{"compound": "junction between Ge0.34375Si0.65625 and Sn0.0625Si0.9375 (substrate: Si(001))", "method": "HSE06 + SOC", "electron barrier from the first layer into the second [eV]": -0.134, "hole barrier from the first layer into the second [eV]": 0.104, "theoretical first layer's gap [eV]": 0.875, "theoretical second layer's gap [eV]": 0.846}
{"compound": "junction between ZnSe0.875S0.125 and Zn0.4375Cd0.5625S0.6875Se0.3125 (substrate: GaAs(001))", "method": "HSE06 + SOC", "electron barrier from the first layer into the second [eV]": -0.502, "hole barrier from the first layer into the second [eV]": 0.290, "theoretical first layer's gap [eV]": 2.362, "theoretical second layer's gap [eV]": 2.150}
{"compound": "junction between Al0.75Ga0.25As0.3125P0.5625Sb0.125 and Ge (substrate: Ge(110))", "method": "HSE06 + SOC", "remark": "this method failed a lab check: barrier for electrons", "electron barrier from the first layer into the second [eV]": 0.038}
{"compound": "Al0.5625Ga0.4375As/GaAs on GaAs(001)", "method": "HSE06 + SOC", "electron barrier from the first layer into the second [eV]": -0.324, "hole barrier from the first layer into the second [eV]": -0.328, "theoretical first layer's gap [eV]": 1.956, "theoretical second layer's gap [eV]": 1.304}
{"compound": "junction between Al0.625In0.375P and Al0.25In0.75P (substrate: GaAs(001))", "method": "HSE06 + SOC", "electron barrier from the first layer into the second [eV]": 0.126, "hole barrier from the first layer into the second [eV]": -0.265, "theoretical first layer's gap [eV]": 2.141, "theoretical second layer's gap [eV]": 2.002}
{"compound": "junction between In0.6875Al0.1875Ga0.125P and In0.1875Al0.8125As0.4375P0.5625 (substrate: GaAs(001))", "method": "HSE06 + SOC", "electron barrier from the first layer into the second [eV]": -0.127, "hole barrier from the first layer into the second [eV]": 0.171, "theoretical first layer's gap [eV]": 1.962, "theoretical second layer's gap [eV]": 2.006}
{"compound": "junction between In0.25Ga0.75As0.3125Sb0.6875 and Ga0.8125Al0.1875Sb (substrate: GaSb(001))", "method": "HSE06 + SOC", "electron barrier from the first layer into the second [eV]": 0.507, "hole barrier from the first layer into the second [eV]": -0.005, "theoretical first layer's gap [eV]": 0.297, "theoretical second layer's gap [eV]": 0.800}
{"compound": "junction between KTaO3 and LaGa0.5Al0.5O3 (substrate: SrTiO3(001))", "method": "a dielectric-dependent hybrid + SOC", "remark": "this method failed a lab check: barrier for electrons", "electron barrier from the first layer into the second [eV]": 1.978}